First-principles data

formula & system & method & In-C distance (breaking bond) [Å] & In-C Mayer bond order (breaking bond) & H-O distance (breaking bond) [Å] & H-O Mayer bond order (breaking bond) & In-O distance (forming bond) [Å] & In-O Mayer bond order (forming bond) \\
\hline
transition state of the gas-phase protolysis InCp + HCOOH → In(HCOO) + CpH & singlet path & ωB97X-D3(BJ) & 2.86 & 0.64 & 1.26 & 0.43 & 2.41 & 0.30 \\